Computed values

Crystal; Case; Theory; Remark; Result
reaction Hf(CH3O)(MeCp)2(NH2)* + H* → Hf(MeCp)2(NH2)* + CH3OH* on Hf/N-terminated HfN(100); -; harmonic transition-state theory on RPBE//rev-vdW-DF2; "the barrier may be too low, as DFT didn't follow the whole path; the barrier may be far too high, as the path may not begin at the reactant's lowest pose"; "log10 of the forward rate constant in s⁻¹ (200 °C, per site at unit coverages) -19.0; log10 of the forward rate constant in s⁻¹ (300 °C, per site at unit coverages) -13.3; log10 of the forward rate constant in s⁻¹ (400 °C, per site at unit coverages) -9.3; log10 of the backward rate constant in s⁻¹ (300 °C, per site at unit coverages) 2.5"
HCl dissociation (HCl* → Cl* + H*) on Ni/Si-terminated NiSi(111) carrying 6.9 preadsorbed Cl per square nanometre; 1.16 nm² cell; harmonic transition-state theory on r2SCAN+rVV10//rev-vdW-DF2; the same calculation in rev-vdW-DF2 missed its lab check on clean surfaces' barriers; "log10 of the forward rate constant in s⁻¹ (200 °C) 6.1; log10 of the forward rate constant in s⁻¹ (300 °C) 7.1; log10 of the forward rate constant in s⁻¹ (400 °C) 7.8; log10 of the reaction probability per collision from the gas (300 °C, if the layer doesn't block it) -4.8"
surface reaction (CH₃)₂NNH₂(ads) → N(CH₃)₂(ads) + NH₂(ads) on CO-covered Rh(111) (9.9 CO per nm²); 1.01 nm² cell; harmonic transition-state theory on RPBE//rev-vdW-DF2; "the surface itself rearranges; the layer rearranges into a higher form than its reference, and a lower one may exist; the saddle is mainly another motion than the bond's breaking; may be too fast, as any rise to the separated fragments isn't counted; the reactant is unbound in this method, so this means little"; "log10 of the forward rate constant in s⁻¹ (200 °C) -0.6; log10 of the forward rate constant in s⁻¹ (300 °C) 2.0; log10 of the forward rate constant in s⁻¹ (400 °C) 3.9"
OH* → H* + O* on Si/Ti-terminated Ti₅Si₃(0001); -; harmonic transition-state theory on r2SCAN+rVV10//rev-vdW-DF2; "the same calculation in rev-vdW-DF2 missed its lab check on barriers; run without spin, with rev-vdW-DF2's change with spin added; the program warned about an electronic state"; "log10 of the forward rate constant in s⁻¹ (200 °C) 8.6; log10 of the forward rate constant in s⁻¹ (300 °C) 9.4; log10 of the forward rate constant in s⁻¹ (400 °C) 9.9"
elementary step HI_ad → H_ad + I_ad on the Ir(111) surface in the presence of 2.9 coadsorbed PF₃ per nm²; 1.03 nm² cell; harmonic transition-state theory on RPBE//rev-vdW-DF2; the saddle is mainly another motion than the bond's breaking; "log10 of the forward rate constant in s⁻¹ (200 °C) 10.1; log10 of the forward rate constant in s⁻¹ (300 °C) 10.5; log10 of the forward rate constant in s⁻¹ (400 °C) 10.8; log10 of the backward rate constant in s⁻¹ (300 °C, per site at unit coverages) -1.1"
reaction Ru(cymene)(tmm)* → Ru(cyclo[C(CH(CH3)2)CHCHC(CH2)CHCH])(tmm)* + H* on Ru(0001) precovered with 10.1 H per nm²; 1.59 nm² cell, cymene: p-cymene, tmm: trimethylenemethane; harmonic transition-state theory on r2SCAN+rVV10//rev-vdW-DF2; "the same calculation in rev-vdW-DF2 missed its lab check on clean surfaces' barriers; the search may have missed a lower arrangement of the layer; may be too fast, as any rise to the separated fragments isn't counted"; "log10 of the forward rate constant in s⁻¹ (200 °C) 10.6; log10 of the forward rate constant in s⁻¹ (300 °C) 11.0; log10 of the forward rate constant in s⁻¹ (400 °C) 11.4"
AlH(CH₃)₂* → AlH(CH₃)* + CH₃* step on a mixed Al/Sc-terminated Al₃Sc(111) slab carrying 2.5 co-adsorbed acac per nm²; 2.03 nm² cell, acac: acetylacetonate; harmonic transition-state theory on r2SCAN+rVV10//rev-vdW-DF2; the same calculation in rev-vdW-DF2 missed its lab check on clean surfaces' barriers; "log10 of the forward rate constant in s⁻¹ (200 °C) 8.3; log10 of the forward rate constant in s⁻¹ (300 °C) 9.0; log10 of the forward rate constant in s⁻¹ (400 °C) 9.5; log10 of the backward rate constant in s⁻¹ (300 °C, per site at unit coverages) 3.8; log10 of the reaction probability per collision from the gas (300 °C, if the layer doesn't block it) 0.0"
AlH(CH₃)₂* → AlH(CH₃)* + CH₃* on Al-terminated Al₃Ti(110) with 3.6 N(CH₃)₂ nm⁻² preadsorbed; 1.4 nm² cell; harmonic transition-state theory on RPBE//rev-vdW-DF2; "the layer rearranges into a higher form than its reference, and a lower one may exist; an adsorbed state may be short-lived; it may split as it lands; the saddle has no imaginary mode on a rigid slab"; "log10 of the forward rate constant in s⁻¹ (200 °C) 11.3; log10 of the forward rate constant in s⁻¹ (300 °C) 11.4; log10 of the forward rate constant in s⁻¹ (400 °C) 11.5"
the reaction MoH2Cp2* + H* → MoHCp2* + H2* on Mo(111); -; harmonic transition-state theory on rev-vdW-DF2; "this method missed its lab check on barriers; an adsorbate's ring lies on the surface, and has nearly left its metal; the barrier may be far too high, as the path may not begin at the reactant's lowest pose"; "log10 of the forward rate constant in s⁻¹ (200 °C, per site at unit coverages) -17.5; log10 of the forward rate constant in s⁻¹ (300 °C, per site at unit coverages) -12.2; log10 of the forward rate constant in s⁻¹ (400 °C, per site at unit coverages) -8.4"
reaction Ru(Me-amd)2(CO)2* → Ru(Me-amd)2(CO)* + CO* on Al-terminated RuAl(100) precovered with 13.6 H per nm²; 1.61 nm² cell, Me-amd: N,N'-dimethylacetamidinate; harmonic transition-state theory on optB88-vdW//rev-vdW-DF2; "the same calculation in rev-vdW-DF2 missed its lab check on clean surfaces' barriers; the barrier may be far too high, as the path may not begin at the reactant's lowest pose; the saddle is mainly another motion than the bond's breaking; may be too fast, as any rise to the separated fragments isn't counted"; "log10 of the forward rate constant in s⁻¹ (200 °C) -4.0; log10 of the forward rate constant in s⁻¹ (300 °C) -1.1; log10 of the forward rate constant in s⁻¹ (400 °C) 1.0; log10 of the reaction probability per collision from the gas (300 °C, if the layer doesn't block it) 0.0"
elementary step SiH₂Cl₂* → SiHCl₂* + H* on the Ir-precovered (19.1 per nm²) Si-terminated IrSi(011) surface, axes b < a < c; 1.57 nm² cell; harmonic transition-state theory on RPBE//rev-vdW-DF2; "the surface itself rearranges; it may split as it lands; the saddle is mainly another motion than the bond's breaking; the reactant is unbound in this method, so this means little"; "log10 of the forward rate constant in s⁻¹ (200 °C) 10.1; log10 of the forward rate constant in s⁻¹ (300 °C) 10.4; log10 of the forward rate constant in s⁻¹ (400 °C) 10.7"
SiHCl₃* → SiCl₃* + H* on Si-terminated tetragonal MoSi₂(112) with 16.9 preadsorbed Si atoms/nm²; 1.24 nm² cell; harmonic transition-state theory on rev-vdW-DF2; "this method missed its lab check on clean surfaces' barriers; the surface itself rearranges; the layer rearranges into a lower form than its reference; the layer has a lower arrangement that the search missed; counts from the reactant's rearranged layer; may be too fast, as any rise to the separated fragments isn't counted"; "log10 of the forward rate constant in s⁻¹ (200 °C) 9.2; log10 of the forward rate constant in s⁻¹ (300 °C) 9.8; log10 of the forward rate constant in s⁻¹ (400 °C) 10.2"
Al(C₂H₅)₂Cl* → Al(C₂H₅)₂* + Cl* on the Al-terminated D0₂₃ ZrAl₃(110) surface; -; harmonic transition-state theory on rev-vdW-DF2; "this method missed its lab check on barriers; a reactant or product has no intact minimum"; "log10 of the forward rate constant in s⁻¹ (200 °C) 11.1; log10 of the forward rate constant in s⁻¹ (300 °C) 11.4; log10 of the forward rate constant in s⁻¹ (400 °C) 11.6; log10 of the reaction probability per collision from the gas (300 °C) 0.0"
reaction Ni(acac)2* → Ni(CH3C(O)CC(CH3)O)(acac)* + H* on Al/Ni-terminated NiAl(110) precovered with 4.9 C2H5 per nm²; 1.64 nm² cell, acac: acetylacetonate; harmonic transition-state theory on rev-vdW-DF2; "this method missed its lab check on clean surfaces' barriers; may be too fast, as any rise to the separated fragments isn't counted"; "log10 of the forward rate constant in s⁻¹ (200 °C) -10.5; log10 of the forward rate constant in s⁻¹ (300 °C) -6.9; log10 of the forward rate constant in s⁻¹ (400 °C) -4.3; log10 of the reaction probability per collision from the gas (300 °C, if the layer doesn't block it) -18.8"
the reaction C2H2* → CHC* + H* on Si-terminated ZrSi2(021) (axes c < a < b); -; harmonic transition-state theory on RPBE//rev-vdW-DF2; -; "log10 of the forward rate constant in s⁻¹ (200 °C) 4.2; log10 of the forward rate constant in s⁻¹ (300 °C) 5.8; log10 of the forward rate constant in s⁻¹ (400 °C) 6.9; log10 of the backward rate constant in s⁻¹ (300 °C, per site at unit coverages) 7.5; log10 of the reaction probability per collision from the gas (300 °C) 0.0"
reaction Cu(acac)* → Cu(CH3C(O)CHC(CH2)O)* + H* on Al/Cu-terminated η2-CuAl(001) (axes b < c < a); acac: acetylacetonate; harmonic transition-state theory on rev-vdW-DF2; this method missed its lab check on barriers; "log10 of the forward rate constant in s⁻¹ (200 °C) 3.6; log10 of the forward rate constant in s⁻¹ (300 °C) 5.3; log10 of the forward rate constant in s⁻¹ (400 °C) 6.5; log10 of the backward rate constant in s⁻¹ (300 °C, per site at unit coverages) 2.1"